First-principles data

Formula	Space group	Method	Average nearest-neighbor distance around Mg (CN = 5) [Å]
ordered LaMg2.5Cd1.5	C222, No. 21	PBEsol	2.881